According to vdW-DF-cx, orthorhombic CsErZnTe$_3$ [Cmcm, orthorhombic] (remark: 4f levels left out) has a calculated band gap of 1.3 eV. In experiments on it, the band gap is 2.12 eV (orthorhombic, approximate).

At the DFT (PBE) level, rhombohedral CrF$_3$ [R$\bar{3}$c, rhombohedral] shows a volume of 13 Å³ per atom.

At the revPBE level, YBCO-124 (Ba2YCu4O8) shows a formation energy of -1.5 eV per atom.

According to rev-vdW-DF2, monoclinic CsCdInTe$_3$ [C2/c, monoclinic] has a lattice constant a of 12.630 Å, a lattice constant b of 12.633 Å, a lattice constant c of 24.610 Å and a cell angle β of 97.40 degrees.